Computed values

compound, space group, case, theory, remark, result
4H-SiC, -, "S–N defect pair (S_C–N_i), on the hexagonal site of C, net spin 1 μB at charge 0 and 0 μB at charge -1, in a metastable form at charge 0", DD-r2SCAN, "one charge is never the lowest (negative U); such barriers missed their lab check, and real ones can be far lower", classical capture barrier from the configuration-coordinate curves (electron capture at charge 0) 0.46 eV; Marcus capture barrier (electron capture at charge 0) 0.60 eV; Marcus capture barrier (hole capture at charge -1) 0.41 eV
wurtzite GaN, -, "Li–Mg defect pair (LiGa–MgGa), net spin 2 μB at charge +1 and 1 μB at charge 0", HISS, "the same atoms are lower as another defect; such barriers missed their lab check, and real ones can be far lower", classical capture barrier from the configuration-coordinate curves (electron capture at charge +1) 0.94 eV; Marcus capture barrier (electron capture at charge +1) 0.90 eV; classical capture barrier from the configuration-coordinate curves (hole capture at charge 0) 0.01 eV; Marcus capture barrier (hole capture at charge 0) 0.01 eV
α-Al2O3, R-3c, "Si on Al's site next to interstitial H, net spin 0 μB at charge +2 and 1 μB at charge +1", DD-r2SCAN, "it has rearranged away from the named sites; one charge is never the lowest (negative U); the pair isn't bound at some charges; one vibration describes it poorly; from an extrapolated curve; such barriers missed their lab check, and real ones can be far lower", classical capture barrier from the configuration-coordinate curves (electron capture at charge +2) 0.18 eV; Marcus capture barrier (electron capture at charge +2) 0.09 eV
ordered Hf0.5Zr0.5O2, No. 7, "La–vacancy defect pair (LaZr–VO), on the O site with 1 Hf + 2 Zr neighbours at a mean 2.11 Å, net spin 1 μB at charge -2 and 0 μB at charge -3", DD-r2SCAN, "one charge is never the lowest (negative U); such barriers missed their lab check, and real ones can be far lower", classical capture barrier from the configuration-coordinate curves (electron capture at charge -2) 0.00 eV; Marcus capture barrier (electron capture at charge -2) 0.00 eV